DFT results

Q: What does DFT-r2SCAN give for Sc on Ga's site in GaAl3P4 (space group P-43m) (an ordered alloy)?
A: The shortest Sc–P separation, defect charge 0 is 2.53 angstrom and the magnitude of the Sc displacement from its lattice site for defect charge 0 is 0.01 angstrom.